Simulation summary

NaBaLaBr6 (space group P3) by evGW@r2SCAN → calculated Eg (direct) 7.082 eV